First-principles data

Calculations on orthorhombic Ba₆Na₂CdIn₃ (Immm) with r2SCAN meta-GGA (remark: doubtful: it includes the strain energy of another functional's geometry) yield an energy of mixing from Ba2CdIn and Ba2NaIn in the Fm-3m structure of -8.711 meV/atom.